Simulation summary

GaInO3 in R32, rhombohedral, under uniaxial strain of -1.5% in the [0001] direction; DFT (PBEsol); mean electron mass 0.18 m_e
ordered Cs0.5Rb2.5AuGe4 in Pmm2, orthorhombic, biaxially strained by -2.4% in the (001) plane, cell otherwise fixed; DFT (PBEsol); mean electron mass 0.60 m_e
ordered Hf0.5Zr0.5S2 in P4/nbm, tetragonal; DFT (PBEsol); mean electron mass 0.52 m_e
In2Ge2O7 (indium germanate) in Fd-3m, cubic, ε_biax = +1% in the (001) plane; DFT-LDA; mean electron mass 0.20 m_e
ordered Ge0.5Si0.5O2 in P-6m2, hexagonal; DFT (PBEsol); mean electron mass 0.52 m_e
CdI2-type magnesium iodide; PBE+D3 (remark: doubtful); mean electron mass 0.49 m_e
ordered Ba0.5Sr0.5TiO3 in Amm2, orthorhombic, under uniaxial strain of +1.5% in the [001] direction; DFT (PBE); mean electron mass 0.66 m_e
Li2PtH4 in I4/mmm, tetragonal; DFT (PBEsol); mean electron mass 0.35 m_e
ScAgTe2 in R3m, rhombohedral; mBJ; mean electron mass 0.63 m_e
ordered Mg0.2Zn0.8O in I-4m2, tetragonal, at 7.5 GPa; r2SCAN meta-GGA; mean electron mass 0.24 m_e
ordered LiTa0.5Nb0.5O3 in P4/mmm, tetragonal; DFT (PBE) (remark: doubtful); mean electron mass 0.40 m_e
CaVAsO6 in Cm, monoclinic; vdW-DF; mean electron mass 5.16 m_e
Ta3SbO10 in Pmm2, orthorhombic; PBE+U; mean electron mass 0.63 m_e
TiSiC2 in P3m1, at 12 GPa; DFT-LDA; mean electron mass 0.87 m_e
Sr2ZnN2 in I4/mmm, tetragonal, ε_biax = +1% in the (100) plane; GLLB-SC; mean electron mass 0.42 m_e
ordered MoSe0.5S1.5 in P3m1, trigonal, ε_biax = -0.8% in the (0001) plane; GFN1-xTB (tight binding) (remark: doubtful: it relaxed to a cell whose proportions differ from the given one's by over 8%); mean electron mass 0.83 m_e
modified spinel magnesium orthosilicate, under uniaxial strain of -1% in the [001] direction; DFT (PBEsol); mean electron mass 0.39 m_e
Sn2BiNbO6 in Pmm2; revTPSS (remark: doubtful); mean electron mass 0.68 m_e
ZrSSe, sheet, +3% biaxial strain in its plane; GFN1-xTB (tight binding); mean electron mass 1.27 m_e
alpha-NaS in P-62m; PBE+D3(BJ); mean electron mass 0.38 m_e
Sc5In2N7 in C2/m, -2.25% biaxial strain in the (001) plane; r2SCAN meta-GGA; mean electron mass 0.41 m_e
GaPO4 (gallium phosphate) in I-4, tetragonal, under uniaxial strain of +3.6% in the [110] direction; DFT (PBEsol); mean electron mass 0.57 m_e
SnSiO4 in Fmmm; DFT (PBEsol); mean electron mass 0.52 m_e
MgZnO2 in P3m1, -3% biaxial strain in the (10-10) plane, other dimensions held; DFT (PBEsol); mean electron mass 0.31 m_e
PbSnTi2O6 in P4/mmm, tetragonal; mBJ (remark: doubtful); mean electron mass 0.86 m_e
ordered BaHf0.5Zr0.5O3 in Fm-3m, cubic; DFT-LDA; mean electron mass 0.45 m_e
PbCdSe2 in P3m1; DFT (PBEsol); mean electron mass 0.34 m_e
SiO2 in Cc; DFT (PBE); mean electron mass 0.55 m_e; vs measured: SiO2 (amorphous): electron mass 0.5 m_e (film, tunnelling effective mass, thermally grown thin oxide, Fowler-Nordheim tunnelling)
Pb2TiSnO6 in P4/mmm, tetragonal; DFT (PBEsol) (remark: doubtful); mean electron mass 0.70 m_e
AlInO3 in R32, rhombohedral; BLYP; mean electron mass 0.28 m_e
h-BN in P63/mmc, +3.38% shear strain between [11-20] and [1-100]; DFT (PBE); mean electron mass 0.52 m_e
GeSi7 in R3m, +3% uniaxial strain along [0001]; DFT (PBE); mean electron mass 0.28 m_e